Computed values

[r²SCAN] HgZn2Si3As6 (I212121): compression modulus = 74 GPa
[r2SCAN+rVV10] ordered Mg0.5Hg0.5S (I-42d): compression modulus = 61 GPa